Simulation summary

According to HSE, MgSn4Te5 (space group R-3m) (remark: doubtful: the gap is so narrow that the bands may be inverted) has a hole mass (harmonic mean over directions) of 0.068 m_e. At the TPSS level, ordered TiRhAs0.25P0.75 (space group P-43m) shows a hole mass (harmonic mean over directions) of 0.599 m_e and an energy of mixing from TiRhAs and TiRhP in the F-43m structure of 3.975 meV/atom.